crystal; system; functional; remark; result
O_i in low-density a-InGaZnO4 (ρ = 4.75 g/cm³); at a site where it rests at charge 0 as a peroxide ion, with O bonded to Ga at 1.90 Å, In at 2.28 Å, and O bonded to Zn at 2.15 Å, In at 2.25 Å, In at 2.26 Å; HSE06 (relaxed in HSE06); "a learned potential made the glass; not checked against measurements, and a related check on crystals missed; one site in one model; includes a lasting rearrangement of the glass"; (0/−2) defect level above the top of the valence band 1.29 eV
oxidative attack of aqueous HO2⁻ on the Ga–As bond of the Ga(OH)2(H2O)–AsH2 cluster model of GaAs; 3 extra explicit H2O, [etchant] = 1 M, multistep oxidation pathway; LC-ωPBE-D3(BJ)/SMD//B3LYP-D4; "this method missed its lab check; the change with temperature is unreliable; the metal has fewer neighbors than in many solids, so may react far more easily than its film; the metal may hold too few waters; ωB97M-V's barriers on metals are below measured ones"; log10 of the pseudo-first-order Eyring rate constant per bond in s⁻¹ at 80 °C and 1 mol/L etchant -4.9